Calculations on a neutral nitrogen-on-carbon antisite defect in Zr7C2N5 in P-1 (vs. pure elements, 28 atoms/cell) with r2SCAN+SOC (remark: doubtful: it includes the strain energy of another functional's geometry) yield an E_f of -1.58 eV.
With SevenNet-l3i5+D3(BJ) (machine-learned potential), we obtain for a neutral tin-on-cadmium antisite defect in Ag2CdSnSe4 in Pm (vs. pure elements, 32 atoms/cell) an E_f of -0.14 eV.
With PBEsol, we obtain for a neutral aluminum vacancy defect in TaPd5Al in P4/mmm (vs. pure elements, 28 atoms/cell) an E_f of 2.56 eV.
With PET-OMAD-S (machine-learned potential), we obtain for a neutral carbon vacancy defect (next to 4 Sc and 2 Ta) in ScTaC2 in Pmmn (vs. pure elements, 32 atoms/cell) an E_f of 0.80 eV.